Computed values

| formula | symmetry | functional | result |
|---|---|---|---|
| intermetallic TaRu2 | Immm | DFT (r2SCAN) | density ρ 14.10 g/cm^3; crystal binding energy relative to isolated atoms 6.90 eV/atom; total density of states (TDOS) at EF 1.28 per eV per atom |
| As2Cl9Tl3 | P-3m1 | r2SCAN+rVV10 | density ρ 4.81 g/cm^3; energy above the convex hull of competing phases -7 meV per atom; crystal binding energy relative to isolated atoms 2.83 eV/atom |
| Mn4Ni5As4 | P-43m | DFT (r2SCAN) | density ρ 7.41 g/cm^3; energy above the convex hull of competing phases 60 meV per atom; crystal binding energy relative to isolated atoms 4.00 eV/atom; total density of states (TDOS) at EF 0.52 per eV per atom |
| TlUO3Cl | P21/m | DFT (r2SCAN) | density ρ 6.99 g/cm^3; crystal binding energy relative to isolated atoms 5.44 eV/atom |
| LiUTaO6 (lithium uranium tantalum oxide) | P312 | DFT (r2SCAN) | density ρ 7.16 g/cm^3; energy above the convex hull of competing phases 123 meV per atom; crystal binding energy relative to isolated atoms 6.51 eV/atom |
| SrSnN2 (strontium tin nitride) | R-3m | DFT (r2SCAN) | density ρ 6.74 g/cm^3; energy above the convex hull of competing phases 48 meV per atom; crystal binding energy relative to isolated atoms 4.07 eV/atom |
| Cu2CoO3 (copper cobalt oxide) | Pmmn | r2SCAN+U | density ρ 6.39 g/cm^3; energy above the convex hull of competing phases 39 meV per atom |
| intermetallic Ba3Sr4Pd | I4/m | DFT (r2SCAN) | density ρ 3.46 g/cm^3; crystal binding energy relative to isolated atoms 2.31 eV/atom; total density of states (TDOS) at EF 0.89 per eV per atom |